DFT results

Compound, Space group, Functional, Volume [Å³/atom]
Be2ZnCdTe4, "Pc, No. 7", SevenNet-0 (machine-learned potential), 27.4
Cu2GaAl, "C2/m, No. 12", r²SCAN+SOC, 13.4
Ta2Pd, "P4/nmm, No. 129", HISS+SOC, 16.9
Be3MgSeTe3, "R3m, No. 160", HSE06 hybrid DFT, 23.5